Computed values

hexagonal Ge1 N2 Si1 V4 (space group P6̄m2) by PET-OMAD-S (machine-learned potential) → shear modulus (Hill average) 95.53 GPa, Young's modulus (Hill average) 245.4 GPa, elastic constant C11 289.3 GPa, elastic constant C12 123.6 GPa, elastic constant C13 143.6 GPa, elastic constant C33 311.8 GPa
trigonal Co2 Ni1 Si2 (space group P3m1) by PET-OMat-S (machine-learned potential) → shear modulus (Hill average) 71.42 GPa, Young's modulus (Hill average) 190.9 GPa, elastic constant C11 312.1 GPa, elastic constant C12 176.3 GPa, elastic constant C13 104.1 GPa, elastic constant C33 356.0 GPa
SrSnNb2O8 (space group C2/m) by GGA-PBEsol → shear modulus (Hill average) 26.16 GPa, Young's modulus (Hill average) 66.16 GPa, Poisson's ratio (Hill average) 0.265, longitudinal speed of sound in a polycrystal 4.304 km/s, transverse speed of sound in a polycrystal 2.436 km/s
Pt2Te3S (space group P-3m1) by HSE06+D3(BJ) → shear modulus (Hill average) 46.28 GPa, Young's modulus (Hill average) 115.4 GPa, elastic constant C11 197.5 GPa, elastic constant C12 62.18 GPa, elastic constant C13 49.97 GPa, elastic constant C33 67.41 GPa